DFT results

HSE06 at r2SCAN's lattice gives Sc on the Ga site next to B on the Ga site in GaN (gallium nitride) (defect charge 0, Cs point symmetry) an interatomic distance d_B–N from the defect B, averaged over 3 adjacent N atoms of 1.635 Å.